Calculated properties

We ran r2SCAN on the Ti-P complex formed by replacing two Al atoms with one Ti and one P in Al in Fm-3m (108-atom host supercell) and found that its d(Ti–P) in the lowest-energy structure found is 2.57 Å.